compound & symmetry & system & theory & ΔH$_{sol}$(Rh) [eV] & solution energy of Rh referenced to its chemical potential at saturation [eV] & ΔV per Rh atom [Å3] \\
\hline
Ru5 Si3 & Pbam & dilute-limit Rh incorporation & DFT-r2SCAN & -0.63 & -0.08 & 0.3 \\